Computed values

Task: estimate the r²SCAN+rVV10 result for neptunium triiodide (Cmcm, No. 63).
Answer: average atomic basin volume of neptunium from Bader analysis 22.8 Å³ and average atomic basin volume of iodine from Bader analysis 42.8 Å³